DFT results

Crystal & System & Functional & Remark & Result \\
\hline
Ge–Si oxidation by H$_2$SO$_5$(aq) in SiGe modeled as the GeH(OH)$_2$-SiH$_3$ cluster & 3 additional explicit water molecules, 1 M preassociated etchant, stepwise oxidation & ωB97M-V/C-PCM//B3LYP-D4 & this method missed its lab check & Gibbs energy of the reactant complex relative to the separated reactants (25 °C) 4.4 kJ/mol; Gibbs energy of the first transition state relative to the separated reactants (Si-O forms and 2 H transfers, 25 °C) 78.4 kJ/mol; Gibbs energy of the first intermediate relative to the separated reactants (with the bond whole, 25 °C) 75.1 kJ/mol; Gibbs energy of the second transition state relative to the separated reactants (Ge-Si breaks and H transfer, 25 °C) 79.0 kJ/mol; Gibbs energy of the second intermediate relative to the separated reactants (with the bond broken and nothing in its place, 25 °C) -13.7 kJ/mol; Gibbs energy of the third transition state relative to the separated reactants (Ge-O forms, O-O breaks and 3 H transfers, 25 °C) 38.4 kJ/mol \\
H$_3$PO$_4$-mediated Sc–N bond scission in the ScN model cluster ScF$_2$(H$_2$O)-NHSc(OH)$_2$(H$_2$O) in water & plus 3 explicit H2O, etchant conc. 1 M, route beginning with attachment of the incoming group to the metal & r²SCAN-D4/SMD//B3LYP-D4 & this method missed its lab check; includes the metal's uptake of water; the metal may hold too few waters; forms with a further bridge, which can be much lower, were left out & Gibbs energy of the reactant complex relative to the separated reactants (25 °C) -124.1 kJ/mol; Gibbs energy of the first transition state relative to the separated reactants (Sc-O forms, 25 °C) -112.6 kJ/mol; Gibbs energy of the intermediate relative to the separated reactants (with the bond whole and a new group other than water on the metal, 25 °C) -149.0 kJ/mol; Gibbs energy of the second transition state relative to the separated reactants (Sc-N breaks and H transfer, 25 °C) -100.0 kJ/mol; Gibbs energy of the product complex relative to the separated reactants (25 °C) -199.7 kJ/mol \\
aqueous Ti–N bond cleavage by H2O in TiF$_3$-NHTi(OH)$_3$ (oxidized Ti nitride surface cluster) & hydrolytic cleavage in neat water with 3 additional explicit waters & PBE0-D3(BJ)/SMD//B3LYP-D4 & this method missed its lab check; includes the metal's uptake of water; the metal may hold too few waters; forms with a further bridge, which can be much lower, were left out & Gibbs energy of the reactant complex relative to the separated reactants (25 °C) -69.4 kJ/mol; Gibbs energy of the transition state relative to the separated reactants (Ti-N breaks, 25 °C) -35.3 kJ/mol; Gibbs energy of the product complex relative to the separated reactants (25 °C) -127.1 kJ/mol \\
aqueous cleavage of the Zn-O bond of Zn(OH)(H2O)2-OZn(OH)(H2O)2 (a cluster model of an oxide of In, Ga, Zn or Sn, such as IGZO or ITO) by Cl⁻ & plus 3 explicit H2O, etchant conc. 1 M, route beginning with attachment of the incoming group to the metal & ωB97M-V/C-PCM//B3LYP-D4 & this method missed its lab check; includes the metal's uptake of water; the metal may hold too few waters; forms with a further bridge, which can be much lower, were left out & Gibbs energy of the reactant complex relative to the separated reactants (25 °C) -17.1 kJ/mol; Gibbs energy of the intermediate relative to the separated reactants (with the bond whole and a new group other than water on the metal, 25 °C) -46.5 kJ/mol \\
aqueous cleavage of the Si-O bond of Si(OH)3-OAs(OH)2 (a cluster model of arsenic-doped oxide) by F⁻ with NH4⁺ & 3 additional explicit water molecules, 1 M preassociated etchant, associative pathway & r²SCAN-D4/SMD//B3LYP-D4 & this method missed its lab check & Gibbs energy of the reactant complex relative to the separated reactants (25 °C) -3.7 kJ/mol; Gibbs energy of the first transition state relative to the separated reactants (Si-F forms, 25 °C) 32.4 kJ/mol; Gibbs energy of the intermediate relative to the separated reactants (adduct, 25 °C) 18.9 kJ/mol; Gibbs energy of the second transition state relative to the separated reactants (Si-O breaks, 25 °C) 36.9 kJ/mol; Gibbs energy of the product complex relative to the separated reactants (25 °C) 11.1 kJ/mol \\
the aqueous cleavage of the Ga-O bond of GaF2(H2O)-OGa(OH)2(H2O) (a cluster model of Ga2O3) by F⁻ & 3 further explicit waters, etchant at 1 mol/L, a path on which the metal first binds the new group & ωB97M-V/SMD//B3LYP-D4 & this method missed its lab check; includes the metal's uptake of water; the metal may hold too few waters; forms with a further bridge, which can be much lower, were left out & Gibbs energy of the reactant complex relative to the separated reactants (25 °C) -24.6 kJ/mol; Gibbs energy of the intermediate relative to the separated reactants (with the bond whole and a new group other than water on the metal, 25 °C) -41.2 kJ/mol; Gibbs energy of the product complex relative to the separated reactants (25 °C) -30.2 kJ/mol \\
H$_3$PO$_4$-mediated Ga–P bond scission in the GaP model cluster Ga(OH)$_2$(H$_2$O)-PH$_2$ in water & plus 6 explicit H2O, etchant conc. 1 M, route beginning with attachment of the incoming group to the metal & LC-ωPBE-D3(BJ)/SMD//B3LYP-D4 & this method missed its lab check; includes the metal's uptake of water; the metal may hold too few waters & Gibbs energy of the reactant complex relative to the separated reactants (25 °C) -22.3 kJ/mol; Gibbs energy of the first transition state relative to the separated reactants (Ga-O forms, 25 °C) 6.1 kJ/mol; Gibbs energy of the first intermediate relative to the separated reactants (with the bond whole and a new group other than water on the metal, 25 °C) -33.2 kJ/mol; Gibbs energy of the second transition state relative to the separated reactants (H transfer, 25 °C) 18.7 kJ/mol; Gibbs energy of the second intermediate relative to the separated reactants (with the bond whole and a new group other than water on the metal, 25 °C) -25.4 kJ/mol; Gibbs energy of the product complex relative to the separated reactants (25 °C) -38.5 kJ/mol \\
Si-Ge bond breaking by NH$_2$O⁻(aq) in SiGe modeled as a SiH$_2$(OH)-GeH$_3$ cluster & extra explicit waters: 3, etchant: 1 M, mechanism: associative & r²SCAN-D4/SMD//B3LYP-D4 & this method missed its lab check & Gibbs energy of the reactant complex relative to the separated reactants (25 °C) -19.1 kJ/mol; Gibbs energy of the first transition state relative to the separated reactants (Si-O forms and H transfer, 25 °C) 11.8 kJ/mol; Gibbs energy of the first intermediate relative to the separated reactants (adduct, 25 °C) -12.0 kJ/mol; Gibbs energy of the second transition state relative to the separated reactants (Si-Ge breaks, 25 °C) -4.8 kJ/mol; Gibbs energy of the second intermediate relative to the separated reactants (with the bond broken and a new group on the center, 25 °C) -27.4 kJ/mol; Gibbs energy of the third transition state relative to the separated reactants (H transfer, 25 °C) -23.6 kJ/mol \\